formula	symmetry	case	observed	theory	ionization potential [eV]
rock-salt CaSe	Fm-3m	(110) surface, 10.5 Å film	-	GGA-PBE	4.30
tungsten disulphide	-	neutral vacancy on the sulfur sublattice in a sheet, 36-atom cell	-	HSE	6.14
ferroelectric LN	-	(11-20) face, 7.7 Å film	-	HSE06@PBE	8.33
Al3As2Sb	Imm2, orthorhombic	(100) face, 4.1 Å film	-	PBEsol+D3(BJ)	5.34
monoclinic YLiO2	P2_1/c, monoclinic	(010) face, 15.2 Å film	-	GGA-PBEsol	4.56
TaSrNO2	Pmc2_1, orthorhombic	(010) face, 23.0 Å film	-	GGA-PBEsol	5.56
Ga3P2As	P3m1, trigonal	(11-20) face, 7.8 Å film	-	r²SCAN	5.49
KNaI2	R-3m	(11-20) surface, 7.1 Å film	-	HSEsol	6.01
AlB4As5	R3m, rhombohedral	(11-20) face, 7.0 Å film	-	GGA-PBEsol	5.14
w-boron nitride	P6_3mc, hexagonal	(11-20) face, 5.1 Å film	-	HSEsol	7.50
FePS3	-	sheet	-	GGA-PBEsol	4.91
zincblende gallium(III) phosphide	F-43m, cubic	(110) face, 11.5 Å film	ionisation energy = 5.98 eV (single crystal, (110) face, 1x1 surface)	HSE06@PBE	5.75